## lutetium–thallium neutral-atom pair in isolation, lowest state found, impact parameter b = 0, vs. Ecm
scalar-relativistic PBE0 results
remark: not checked against measurements
distance of closest approach (at 300 eV): 1.013 Å
distance of closest approach (at 1000 eV): 0.773 Å
distance of closest approach (at 3000 eV): 0.585 Å

## reaction Ir(EtCp)(chd)* → Ir(EtCp)* + chd* on Ir(211) precovered with 1.6 (EtCp) per nm², 1.82 nm² cell, chd: 1,3-cyclohexadiene
harmonic transition-state theory on rev-vdW-DF2 results
remark: this method missed its lab check on clean surfaces' barriers; may be too fast, as any rise to the separated fragments isn't counted
log10 of the forward rate constant in s⁻¹ (200 °C): 6.0
log10 of the forward rate constant in s⁻¹ (300 °C): 7.3
log10 of the forward rate constant in s⁻¹ (400 °C): 8.2
log10 of the reaction probability per collision from the gas (300 °C, if the layer doesn't block it): 0.0

## hydrogen interstitial defect in amorphous In-Ga-Zn oxide of metal composition In:Ga:Zn = 2:1:3, sample-averaged
HSE06 (relaxed in HSE06) + transition-state theory with r²SCAN prefactors results
remark: a learned potential made the glass; the activation energy is too high, to judge by measurements
log10 of the defect's diffusivity in cm²/s (charge +1, at 100 °C): -18.8
log10 of the defect's diffusivity in cm²/s (charge +1, at 200 °C): -15.1
log10 of the defect's diffusivity in cm²/s (charge +1, at 300 °C): -12.7
log10 of the defect's diffusivity in cm²/s (charge +1, at 400 °C): -11.0

## atomic N adsorbed on α-cristobalite SiO2(101) with 2.4 OSiMe3 and 2.4 OH per nm², coverage 0.61 per nm², reacted: CH3N (with CH3 from the surface, on Si)
RPBE-D3//r²SCAN+rVV10 results
remark: not checked against measurements; one of several forms of this termination; other products may be lower
reactive adsorption energy from the gas (negative if exothermic): -3.69 eV

## gas-phase ion-pair formation e⁻ + InF3(thf) → InF2(thf)⁺ + F⁻ + e⁻, thf: tetrahydrofuran
B2GP-PLYP-D3(BJ)//ωB97X-D3(BJ) results
remark: not checked against measurements
thermochemical threshold energy at 0 K: 8.58 eV

## fourth transition state in the aqueous cleavage of the Si-Si bond of SiHF-Si on an edge of a ten-atom cage cut from silicon and capped with H, as on a (100) face (a cluster model of silicon) by F⁻, 3 further explicit waters, etchant at 1 mol/L, associative path; at this point: H transfer
B3LYP-D4/C-PCM results
Si-Si distance (bond to the leaving group): 4.262 Å
magnitude of the imaginary frequency: 902 cm-1

## rhombohedral Al5Mo (No. 167), randomly distributed Al_Mo substitutional defects, concentration 38% on the molybdenum sublattice, 6.2 per 100 sites overall, frozen ions, orientationally averaged
r²SCAN + Kubo-Greenwood on PBEsol geometries results
remark: not checked against measurements
residual resistivity: 103 μΩ cm
residual resistivity per defect concentration: 16 μΩ cm per % of sites

## cubic zinc telluride (ZnTe) (No. 216), γ-line for a rigid shift of 1/6[11-2] on the (111) plane, slip between the narrowly spaced planes (glide set), 2×10²⁰ conduction electrons per cubic centimetre
HSE06 on r²SCAN geometries results
remark: not checked against measurements
unstable stacking fault energy (relaxed only along the normal): 609 mJ/m²
fault energy after the whole slip (relaxed only along the normal): 20.3 mJ/m²

## the reaction HCOOH* → HCO* + OH* on Ru(0001) precovered with 1.9 (EtCp) per nm², 1.59 nm² cell
RPBE//rev-vdW-DF2 results
remark: an adsorbed state may be short-lived
reverse activation barrier from the separately adsorbed products: 0.30 eV

## N2O* dissociation to N2* + O* at the (111) surface of nickel
rev-vdW-DF2 results
remark: this method missed its lab check
activation barrier from the adsorbed reactant: 0.09 eV
energy of the transition state relative to the gas-phase reactant: -0.52 eV

## Sc-doped polar orthorhombic HfO2 (Pca2₁) with Sc on 6.25% of cation sites and charge-compensating vacancies on 1.56% of O sites, (111) film, +3% biaxial strain, Hf30Sc2O63 SQS cell, single domain, axis 1 = long axis, axis 3 ∥ P (fluorite reference)
LDA results
remark: not checked against measurements; functionals disagree widely
piezoelectric constant d33,f of a clamped film (along its normal): 2.46 pm/V

## amorphous HfO2 surface with an OH density of 6.7 nm⁻², reaction [C4H10O3Si]H* + HfCp(NMe2)3 → [C4H10O3Si]Hf(C5H5)(NMe2)2* + HNMe2 (HfCp(NMe2)3 = (cyclopentadienyl)tris(dimethylamido)hafnium) at a full inhibitor layer of butyltrihydroxysilane (bound by Si(nBu)(OH)3 + OH* → SiC4H11O3* + H2O; 4.2 per nm²), surface cell area 1.19 nm²
ωB97M-V//r²SCAN+rVV10 results
remark: not checked against measurements; one patch of a glass that a learned potential made; the reference layer relaxed to a lower form; the separated products may be too high
reaction energy (from the separated reactants to the separated products): -0.94 eV

## AlN(0001) with three OH and one H2O per four surface Al atoms (one adsorbate on each), band of the Al-O stretch of OH bonded to Al (mixed with the motion of the slab's own bonds; 8 modes per cell), 1.0 nm² surface cell
rev-vdW-DF2 results
remark: the slab has an unscreened polarization field
mean length of the stretching bonds: 1.778 Å

## anatase titanium dioxide, Ti-site vacancy (V(Ti)), most stable geometry for each charge state
r²SCAN results
remark: a doubtful state; not checked against measurements
transition level above valence band (0/-4): 1.05 eV
pressure coefficient of the transition level's height above the valence band (0/-4): -6 meV/GPa
pressure coefficient of the transition level's depth below the conduction band (0/-4): 3 meV/GPa

## Br adsorbed on clean Ag(100), coverage 6.0 nm⁻², 1.33 nm² supercell
r²SCAN+rVV10 results
remark: from a provisional projection
mean ICOHP of the intact back bonds to Ag before the modification (surface Ag bonded to 2 Br of the added atoms): -0.65 eV
mean ICOHP of the intact back bonds to Ag after the modification (surface Ag bonded to 2 Br of the added atoms): -0.59 eV

## the reaction Mo(C6H6)2* → Mo(C6H6)* + C6H6* on Mo(110) precovered with 4.6 NH per nm², 1.75 nm² cell
harmonic transition-state theory on RPBE//rev-vdW-DF2 results
remark: the saddle is mainly another motion than the bond's breaking; may be too fast, as any rise to the separated fragments isn't counted; the reactant is unbound in this method, so this means little
log10 of the forward rate constant in s⁻¹ (200 °C): 0.4
log10 of the forward rate constant in s⁻¹ (300 °C): 2.6
log10 of the forward rate constant in s⁻¹ (400 °C): 4.1

## transfer of one H atom from adsorbed cyclo[C(CH2CH3)CH2CH2CH2CH] to the surface, giving cyclo[C(CH2CH3)CH2CH2CHCH]*, on the silicon-terminated (111) facet of NiSi2
rev-vdW-DF2 results
remark: this method missed its lab check
activation barrier from the adsorbed reactant: 0.98 eV
energy of the transition state relative to the gas-phase reactant: -0.15 eV

## am-InGaZnO4, In atom (with a share of the trapped electrons; neighbours O at 2.16, 2.16, 2.21 and 2.28 Å; nearest metal In at 3.07 Å; 2.03 Å from the defect) at an O vacancy (charge 0; the missing O was bonded to 3 In and 1 Ga; nearest metals In at 1.8 Å, In at 2.0 Å, In at 2.2 Å, Ga at 2.4 Å and Ga at 3.3 Å)
HSE06 ΔSCF on r²SCAN geometries results
remark: not checked against measurements; a learned potential made the glass
core-level In 3d binding-energy shift (relative to its element's mean in the defect-free film): -0.39 eV

## the gas-phase dissociative electron attachment e⁻ + CH3CO → CO + CH3⁻, parent molecule: acetyl radical
PBE0-D3(BJ)//ωB97X-D3(BJ) results
remark: not checked against measurements
thermochemical threshold energy at 0 K: 0.84 eV

## 4H-silicon carbide (No. 186), Ta interstitial (Ta(i)), 4H polytype, charge 0, spin 1/2, about C3v symmetry, nucleus: Si with 4 C at 1.78 to 2.01 Å and 1 Ta at 2.25 Å, 2.25 Å from the atom with the most spin, mean of 3 alike
DD-PBE0 on HSE06 geometries results
net spin on the atom (in its Voronoi cell): 0.023 electrons

## gaseous Co(acac)3⁺, doublet, cation of: tris(acetylacetonato)cobalt
ωB97X-D3(BJ) results
zero-point energy: 9.340 eV

## [Ga(H3SiO4)(H2O)5]2+ cation in aqueous media, octahedral, singlet, ligand bound by 1 O, protonated at O ×3; ligand, in any protonation state: silicate
ωB97M-V/SMD//B3LYP-D4 with no outer waters results
Wiberg bond order from Ga to the ligand's O: 0.59
lowest Wiberg bond order from Ga to water: 0.37
highest Wiberg bond order from Ga to water: 0.38

## orthorhombic Sc2Pt3Si2 (No. 55), r²SCAN geometry, c < a < b setting
LAK results
mean Fermi velocity: 3.83 ×10⁵ m/s

## gaseous GeF3I⁺, doublet, cation of: trifluoroiodogermane
ωB97X-D3(BJ) results
Hirshfeld charge on the Ge atom: 0.76 e
Hirshfeld charge on each F atom: -0.14 e
Hirshfeld charge on the I atom: 0.67 e
Hirshfeld spin population on the Ge atom: 0.02
Hirshfeld spin population on each F atom: 0.00
Hirshfeld spin population on the I atom: 0.97

## gas-phase reaction e + MgHCl → MgCl + H⁺ + 2e
B2GP-PLYP-D3(BJ)//ωB97X-D3(BJ) results
remark: not checked against measurements
thermochemical threshold energy at 0 K: 16.40 eV

## SiCl4 adsorbed on the silicon-terminated (021) face of the C49 polymorph of TiSi2 (a axis shortest, b axis longest)
detailed balance with unit sticking on optB88-vdW//rev-vdW-DF2 results
remark: the same calculation in rev-vdW-DF2 missed its lab check on binding energies
log10 of the desorption rate constant in s⁻¹ (200 °C): 11.4
log10 of the desorption rate constant in s⁻¹ (300 °C): 12.1
log10 of the desorption rate constant in s⁻¹ (400 °C): 12.5

## the gas-phase addition WOCl4 + H2O → W(OH)2Cl4
ωB97M-V//ωB97X-D3(BJ) results
remark: not checked against measurements
reaction enthalpy at 298 K: 10.8 kJ/mol
Gibbs energy of reaction at 100 °C and 1 bar: 64.8 kJ/mol
Gibbs energy of reaction at 200 °C and 1 bar: 79.1 kJ/mol
Gibbs energy of reaction at 300 °C and 1 bar: 93.2 kJ/mol
Gibbs energy of reaction at 400 °C and 1 bar: 107.1 kJ/mol

## amorphous In-Ga-Zn oxide (In:Ga:Zn = 2:2:1), O atom (bonded to 2 In and 1 Ga; 3.88 Å from the defect) at interstitial H (charge -1; as a hydroxyl; nearest metals Ga at 2.5 Å, In at 2.7 Å, Ga at 3.2 Å, In at 3.2 Å and Ga at 3.5 Å)
LAK on r²SCAN geometries results
remark: such values missed their lab check; a learned potential made the glass; it may ionize in a larger cell; metals trap two of the electrons, and in HSE06 such forms are almost never as stable as charge +1; includes a lasting rearrangement of the glass; the sign means little, as η is near 1
quadrupole coupling C_Q of ¹⁷O: -4.76 MHz

## gas-phase reaction [Al(NHtBu)3]2 → 2 Al(NHtBu)3
a collision-limit estimate on r²SCAN-D4//PBE0-D3(BJ) results
remark: not checked against measurements
log10 of an upper bound on the high-pressure rate constant in s⁻¹ (200 °C): -3.0
log10 of an upper bound on the high-pressure rate constant in s⁻¹ (300 °C): 1.3
log10 of an upper bound on the high-pressure rate constant in s⁻¹ (400 °C): 4.3

## O adsorbed on clean Al(110), coverage 17.8 nm⁻², reaction H2O(g) → O(surface) + H2(g), 0.90 nm² supercell
rev-vdW-DF2//r²SCAN+rVV10 results
remark: r2SCAN+rVV10 missed its lab check; a rebuilt layer, which a real surface needn't reach
mean reaction energy (from zero up to this coverage): -2.44 eV

## bare Cu(111) surface, reaction HfI4 → HfI3* + I* at a full inhibitor layer of butanethiol (bound by BuSH → C4H9S* + ½ H2; 6.1 per nm²), less one molecule per cell,, 1.48 nm² surface unit cell, gas-phase pressure of 10 Pa
transition-state theory on r²SCAN+rVV10 results
remark: not checked against measurements; from a constrained structure, not a true saddle; includes a rearrangement of the surface; the inhibitors move aside, over an unknown barrier; the product can fall back, so it assumes a further step that takes 1 s; the top may be a constrained point on the way into the layer; with estimated vibrations
log10 of the net rate per site in s⁻¹, ignoring competing reactions (150 °C): -11.6
log10 of the net rate per site in s⁻¹, ignoring competing reactions (250 °C): -12.0
log10 of the net rate per site in s⁻¹, ignoring competing reactions (350 °C): -12.2

## F/NH-terminated β-Si3N4(0001) (6.0 F/nm², 6.0 NH/nm²) after adsorption of 5.3 HF/nm², removal of one surface atom as NH3(g), 1.50 nm² supercell
HSE06//r²SCAN+rVV10 results
remark: not checked against measurements; a rebuilt layer, which a real surface needn't reach; an upper bound
removal energy (at the easiest site found, with any ligands taken from the surface): 0.69 eV